DFT results

Co3Te2Se2 (No. 12), double counting: fixed, kelvin: 600 | PBEsol+DMFT at 600 K with a fixed double counting, paramagnetic | DMFT bandgap E_g in the PM phase: 0.0 eV | DMFT mass enhancement: 2.2 | linear specific-heat coefficient γ (DMFT, per f.u.): 32.0 mJ/(mol K²) | largest long-lived local moment along one axis in paramagnetic DMFT: 1.0 Bohr magnetons | largest instantaneous local magnetic moment along one axis from DMFT: 1.64 Bohr magnetons
TlTcO3 (No. 227), double counting: following, kelvin: 600 | PBEsol+DMFT at 600 K, paramagnetic | DMFT bandgap E_g in the PM phase: 0.0 eV | DMFT mass enhancement: 2.5 | linear specific-heat coefficient γ (DMFT, per f.u.): 31.9 mJ/(mol K²) | largest long-lived local moment along one axis in paramagnetic DMFT: 1.2 Bohr magnetons | largest instantaneous local magnetic moment along one axis from DMFT: 2.04 Bohr magnetons
Sc3Fe2Si3 (Cmcm), double counting: fixed, kelvin: 600 | PBEsol+DMFT at 600 K with a fixed double counting, paramagnetic | DMFT bandgap E_g in the PM phase: 0.0 eV | DMFT mass enhancement: 1.3 | linear specific-heat coefficient γ (DMFT, per f.u.): 11.8 mJ/(mol K²) | largest long-lived local moment along one axis in paramagnetic DMFT: 0.4 Bohr magnetons | largest instantaneous local magnetic moment along one axis from DMFT: 1.80 Bohr magnetons
Co3Ni (No. 194), double counting: fixed, kelvin: 1200 | PBEsol+DMFT at 1200 K with a fixed double counting, paramagnetic | DMFT bandgap E_g in the PM phase: 0.0 eV | DMFT mass enhancement: 2.0 | linear specific-heat coefficient γ (DMFT, per f.u.): 76.7 mJ/(mol K²) | largest long-lived local moment along one axis in paramagnetic DMFT: 1.0 Bohr magnetons | largest instantaneous local magnetic moment along one axis from DMFT: 1.64 Bohr magnetons